DFT results

At the a collision-limit estimate on r²SCAN-D4//PBE0-D3(BJ) level, the gas-phase reaction Al(SMe)3 → Al(SMe)2 + SMe (remark: not checked against measurements) shows a log10 of an upper bound on the high-pressure rate constant in s⁻¹ at 200 °C of -19.2, a log10 of an upper bound on the high-pressure rate constant in s⁻¹ at 300 °C of -12.4 and a log10 of an upper bound on the high-pressure rate constant in s⁻¹ at 400 °C of -7.6.

At the a collision-limit estimate on CCSD(T)//PBE0-D3(BJ) level, the gas-phase reaction [AlCl2(NEtMe)]2 → 2 AlCl2(NEtMe) (remark: not checked against measurements) shows a log10 of an upper bound on the high-pressure rate constant in s⁻¹ at 200 °C of -8.9, a log10 of an upper bound on the high-pressure rate constant in s⁻¹ at 300 °C of -3.6 and a log10 of an upper bound on the high-pressure rate constant in s⁻¹ at 400 °C of 0.1.

At the a collision-limit estimate on ωB97M-V//PBE0-D3(BJ) level, the gas-phase reaction Ta(OEt)5 → Ta(OEt)4 + OEt (remark: not checked against measurements) shows a log10 of an upper bound on the high-pressure rate constant in s⁻¹ at 200 °C of -25.9, a log10 of an upper bound on the high-pressure rate constant in s⁻¹ at 300 °C of -17.6 and a log10 of an upper bound on the high-pressure rate constant in s⁻¹ at 400 °C of -11.8.

According to a collision-limit estimate on CCSD(T)//PBE0-D3(BJ), the gas-phase reaction Cu(hfac)(OH2) → Cu(hfac) + H2O (hfac: hexafluoroacetylacetonato) (remark: not checked against measurements) has a log10 of an upper bound on the high-pressure rate constant in s⁻¹ at 200 °C of 7.1, a log10 of an upper bound on the high-pressure rate constant in s⁻¹ at 300 °C of 8.7 and a log10 of an upper bound on the high-pressure rate constant in s⁻¹ at 400 °C of 9.9.

At the a collision-limit estimate on ωB97M-V//PBE0-D3(BJ) level, the gas-phase reaction CoCl2(NCMe) → CoCl2 + MeCN (NCMe: acetonitrile) (remark: not checked against measurements) shows a log10 of an upper bound on the high-pressure rate constant in s⁻¹ at 200 °C of 7.1, a log10 of an upper bound on the high-pressure rate constant in s⁻¹ at 300 °C of 8.6 and a log10 of an upper bound on the high-pressure rate constant in s⁻¹ at 400 °C of 9.6.

At the a collision-limit estimate on ωB97M(2)//PBE0-D3(BJ) level, the gas-phase reaction Zr(NHMe)(OMe)3 → Zr(OMe)3 + NHMe (remark: not checked against measurements) shows a log10 of an upper bound on the high-pressure rate constant in s⁻¹ at 200 °C of -22.0, a log10 of an upper bound on the high-pressure rate constant in s⁻¹ at 300 °C of -14.8 and a log10 of an upper bound on the high-pressure rate constant in s⁻¹ at 400 °C of -9.6.

According to a collision-limit estimate on ωB97M(2)//PBE0-D3(BJ), the gas-phase reaction SiH3(OMe) → SiH3 + OMe (remark: not checked against measurements) has a log10 of an upper bound on the high-pressure rate constant in s⁻¹ at 200 °C of -32.8, a log10 of an upper bound on the high-pressure rate constant in s⁻¹ at 300 °C of -23.9 and a log10 of an upper bound on the high-pressure rate constant in s⁻¹ at 400 °C of -17.7.

At the a collision-limit estimate on r²SCAN-D4//PBE0-D3(BJ) level, the gas-phase reaction TiF4(py) → TiF4 + pyridine (py: pyridine) (remark: not checked against measurements) shows a log10 of an upper bound on the high-pressure rate constant in s⁻¹ at 200 °C of 8.4, a log10 of an upper bound on the high-pressure rate constant in s⁻¹ at 300 °C of 10.0 and a log10 of an upper bound on the high-pressure rate constant in s⁻¹ at 400 °C of 11.2.

According to a collision-limit estimate on r²SCAN-D4//PBE0-D3(BJ), the gas-phase reaction ReO3Br → ReO3 + Br (remark: not checked against measurements) has a log10 of an upper bound on the high-pressure rate constant in s⁻¹ at 200 °C of -23.0, a log10 of an upper bound on the high-pressure rate constant in s⁻¹ at 300 °C of -16.1 and a log10 of an upper bound on the high-pressure rate constant in s⁻¹ at 400 °C of -11.2.

At the a collision-limit estimate on CCSD(T)//PBE0-D3(BJ) level, the gas-phase reaction TiCl3I → TiCl2I + Cl (remark: not checked against measurements) shows a log10 of an upper bound on the high-pressure rate constant in s⁻¹ at 200 °C of -24.3, a log10 of an upper bound on the high-pressure rate constant in s⁻¹ at 300 °C of -17.1 and a log10 of an upper bound on the high-pressure rate constant in s⁻¹ at 400 °C of -12.0.

At the a collision-limit estimate on PBE0-D3(BJ) level, the gas-phase reaction Zr(OMe)4(NH2Me) → Zr(OMe)4 + MeNH2 (remark: not checked against measurements) shows a log10 of an upper bound on the high-pressure rate constant in s⁻¹ at 200 °C of 10.7, a log10 of an upper bound on the high-pressure rate constant in s⁻¹ at 300 °C of 11.8 and a log10 of an upper bound on the high-pressure rate constant in s⁻¹ at 400 °C of 12.5.

According to a collision-limit estimate on r²SCAN-D4//PBE0-D3(BJ), the gas-phase reaction La(OiPr)3 → La(OiPr)2 + OiPr (remark: not checked against measurements) has a log10 of an upper bound on the high-pressure rate constant in s⁻¹ at 200 °C of -28.5, a log10 of an upper bound on the high-pressure rate constant in s⁻¹ at 300 °C of -20.1 and a log10 of an upper bound on the high-pressure rate constant in s⁻¹ at 400 °C of -14.2.